Simulation summary

CsFe(SO4)2 (space group P-3), at 300 K; r2SCAN+U; κ$_{L}$ ∥ a (within one 100 nm grain) 1.8 W/(m K); lattice thermal conductivity κ$_{L}$ of an individual 100 nm crystallite along the b axis 1.8 W/(m K)